Calculated properties

a collision-limit estimate on CCSD(T)//PBE0-D3(BJ) gives the gas-phase reaction SiCl2(OH)2 → SiCl2(OH) + OH (remark: not checked against measurements) a log10 of an upper bound on the high-pressure rate constant in s⁻¹ (200 °C) of -42.2, a log10 of an upper bound on the high-pressure rate constant in s⁻¹ (300 °C) of -31.5 and a log10 of an upper bound on the high-pressure rate constant in s⁻¹ (400 °C) of -24.1. a collision-limit estimate on ωB97M(2)//PBE0-D3(BJ) predicts that the gas-phase reaction Cu(hfac)2(OH2) → Cu(hfac)2 + H2O (hfac: hexafluoroacetylacetonato) (remark: not checked against measurements; at the collision or kT/h limit) has a log10 of an upper bound on the high-pressure rate constant in s⁻¹ (400 °C) of 13.1. a collision-limit estimate on CCSD(T)//PBE0-D3(BJ) predicts that the gas-phase reaction CrO2(NEtMe)2 → CrO2(NEtMe) + NEtMe (remark: not checked against measurements) has a log10 of an upper bound on the high-pressure rate constant in s⁻¹ (200 °C) of -7.2, a log10 of an upper bound on the high-pressure rate constant in s⁻¹ (300 °C) of -2.4 and a log10 of an upper bound on the high-pressure rate constant in s⁻¹ (400 °C) of 1.0. a collision-limit estimate on PBE0-D3(BJ) predicts that the gas-phase reaction SnF4(NMe3) → SnF4 + NMe3 (remark: not checked against measurements) has a log10 of an upper bound on the high-pressure rate constant in s⁻¹ (200 °C) of 3.9, a log10 of an upper bound on the high-pressure rate constant in s⁻¹ (300 °C) of 6.5 and a log10 of an upper bound on the high-pressure rate constant in s⁻¹ (400 °C) of 8.2. a collision-limit estimate on r2SCAN-D4//PBE0-D3(BJ) gives the gas-phase reaction AlMe2(NHtBu) → AlMe2 + NHtBu (remark: not checked against measurements) a log10 of an upper bound on the high-pressure rate constant in s⁻¹ (200 °C) of -24.3, a log10 of an upper bound on the high-pressure rate constant in s⁻¹ (300 °C) of -16.6 and a log10 of an upper bound on the high-pressure rate constant in s⁻¹ (400 °C) of -11.1. a collision-limit estimate on PBE0-D3(BJ) gives the gas-phase reaction YCl3(SMe2) → YCl3 + Me2S (remark: not checked against measurements) a log10 of an upper bound on the high-pressure rate constant in s⁻¹ (200 °C) of 4.0, a log10 of an upper bound on the high-pressure rate constant in s⁻¹ (300 °C) of 6.4 and a log10 of an upper bound on the high-pressure rate constant in s⁻¹ (400 °C) of 8.1. a collision-limit estimate on r2SCAN-D4//PBE0-D3(BJ) gives the gas-phase reaction GaEt3(NHMe2) → GaEt3 + HNMe2 (remark: not checked against measurements) a log10 of an upper bound on the high-pressure rate constant in s⁻¹ (200 °C) of 9.4, a log10 of an upper bound on the high-pressure rate constant in s⁻¹ (300 °C) of 11.0 and a log10 of an upper bound on the high-pressure rate constant in s⁻¹ (400 °C) of 12.1. a collision-limit estimate on ωB97M(2)//PBE0-D3(BJ) gives the gas-phase reaction Hf(OMe)4 → Hf(OMe)3 + OMe (remark: not checked against measurements) a log10 of an upper bound on the high-pressure rate constant in s⁻¹ (200 °C) of -32.5, a log10 of an upper bound on the high-pressure rate constant in s⁻¹ (300 °C) of -23.0 and a log10 of an upper bound on the high-pressure rate constant in s⁻¹ (400 °C) of -16.4. a collision-limit estimate on CCSD(T)//PBE0-D3(BJ) gives the gas-phase reaction AlH3(OH2) → AlH3 + H2O (remark: not checked against measurements) a log10 of an upper bound on the high-pressure rate constant in s⁻¹ (200 °C) of 7.7, a log10 of an upper bound on the high-pressure rate constant in s⁻¹ (300 °C) of 9.1 and a log10 of an upper bound on the high-pressure rate constant in s⁻¹ (400 °C) of 10.1. a collision-limit estimate on ωB97M-V//PBE0-D3(BJ) predicts that the gas-phase reaction Fe(CO)4(SMe2) → Fe(CO)4 + Me2S (remark: not checked against measurements; unsure, as CCSD(T) disagrees; a ground state's spin is unsure) has a log10 of an upper bound on the high-pressure rate constant in s⁻¹ (200 °C) of 8.3, a log10 of an upper bound on the high-pressure rate constant in s⁻¹ (300 °C) of 10.4 and a log10 of an upper bound on the high-pressure rate constant in s⁻¹ (400 °C) of 11.8. a collision-limit estimate on ωB97M(2)//PBE0-D3(BJ) gives the gas-phase reaction [Lu(NH2)3]2 → 2 Lu(NH2)3 (remark: not checked against measurements) a log10 of an upper bound on the high-pressure rate constant in s⁻¹ (200 °C) of -12.5, a log10 of an upper bound on the high-pressure rate constant in s⁻¹ (300 °C) of -6.8 and a log10 of an upper bound on the high-pressure rate constant in s⁻¹ (400 °C) of -2.8. a collision-limit estimate on ωB97M(2)//PBE0-D3(BJ) predicts that the gas-phase reaction Rh(hfac)(CO)2 → Rh(hfac)(CO) + CO (hfac: hexafluoroacetylacetonato) (remark: not checked against measurements) has a log10 of an upper bound on the high-pressure rate constant in s⁻¹ (200 °C) of -6.4, a log10 of an upper bound on the high-pressure rate constant in s⁻¹ (300 °C) of -2.1 and a log10 of an upper bound on the high-pressure rate constant in s⁻¹ (400 °C) of 1.0.